Simulation summary

| formula | system | method | remark | thermochemical threshold energy at 0 K [eV] |
|---|---|---|---|---|
| gas-phase ion-pair formation e⁻ + Mg(NMe2)(OH) → Mg(NMe2)⁺ + OH⁻ + e⁻ | - | ωB97M-V//ωB97X-D3(BJ) | not checked against measurements; a ground state's spin is unsure | 9.85 |
| gas-phase ion-pair formation e⁻ + disilazane → SiH3NH⁺ (rearranged) + SiH3⁻ + e⁻ | - | PBE0-D3(BJ)//ωB97X-D3(BJ) | not checked against measurements | 9.01 |
| the gas-phase dissociative electron attachment e⁻ + MoCp2Me2 → MoCp2Me + CH3⁻ | - | r2SCAN-D4//ωB97X-D3(BJ) | not checked against measurements | 1.82 |
| electron-impact ion-pair formation from gas-phase LaCl3(OH2) giving LaCl2(OH2)⁺ and Cl⁻ | - | CCSD(T)//ωB97X-D3(BJ) | not checked against measurements | 7.26 |
| gas-phase dissociative ionization e⁻ + Te(iPr)Cl → Te(iPr)⁺ + Cl + 2 e⁻ | - | CCSD(T)//ωB97X-D3(BJ) | not checked against measurements | 10.73 |
| gas-phase dissociative electron attachment e⁻ + IrCp(CO)(OH2) → Ir(CO)(OH2)⁻ + Cp | - | r2SCAN-D4//ωB97X-D3(BJ) | not checked against measurements | 1.74 |
| electron-induced ionization and fragmentation of an isolated Al(CF3)3 molecule into a rearranged Al(CF3)2⁺ ion and a neutral CF3 fragment (2 outgoing electrons) | - | B2GP-PLYP-D3(BJ)//ωB97X-D3(BJ) | not checked against measurements | 8.06 |
| gas-phase dissociative electron attachment e⁻ + BMe2(CH2tBu) → BMe(CH2tBu)⁻ + CH3 | - | PBE0-D3(BJ)//ωB97X-D3(BJ) | not checked against measurements | 4.12 |
| ion-pair production in the gas phase (e + Ru(CO)(NH3) → NH3⁺ + Ru(CO)⁻ + e) | - | PBE0-D3(BJ)//ωB97X-D3(BJ) | not checked against measurements | 10.21 |
| formation of the V(SiH3)Cl2⁺/Cl⁻ ion pair (cation rearranged) in electron collisions with free V(SiH3)Cl3 molecules | - | r2SCAN-D4//ωB97X-D3(BJ) | not checked against measurements | 7.69 |
| gas-phase dissociative ionization e⁻ + MgCl(OMe) → MgCl⁺ + OCH3 + 2 e⁻ | - | ωB97M-V//ωB97X-D3(BJ) | not checked against measurements | 11.66 |
| the gas-phase ion-pair formation e⁻ + Mo(cod)(CO)2 → Mo(cod)(CO)⁻ + CO⁺ + e⁻ | cod: 1,5-cyclooctadiene | r2SCAN-D4//ωB97X-D3(BJ) | not checked against measurements | 14.96 |
| the gas-phase dissociative electron attachment e⁻ + ScCl2(NHMe) → ScCl2 + NHMe⁻ | - | B2GP-PLYP-D3(BJ)//ωB97X-D3(BJ) | not checked against measurements | 3.93 |
| dissociative ionization of gaseous CH3CF=CH2 to CH3CCH2⁺ + F + 2e⁻ by electron impact | parent molecule: 2-fluoropropene | r2SCAN-D4//ωB97X-D3(BJ) | - | 12.72 |
| electron-impact ion-pair formation from gas-phase MoCl2(NH2) giving MoCl(NH2)⁺ and Cl⁻ | - | r2SCAN-D4//ωB97X-D3(BJ) | not checked against measurements | 8.27 |
| the gas-phase dissociative ionization e⁻ + SeBr3 → SeBr2 + Br⁺ + 2 e⁻ | - | ωB97M-V//ωB97X-D3(BJ) | not checked against measurements | 12.25 |